Computed values

| Formula | Method | Ideal work of separation (W_sep) [J/m2] | Shortest nearest-neighbour distance across the interface [Å] | Dipole potential step across the interface [eV] |
|---|---|---|---|---|
| ScPtSb(110) on copper tantalum selenide (110) | r2SCAN+rVV10 | 1.14 | 2.54 | -1.17 |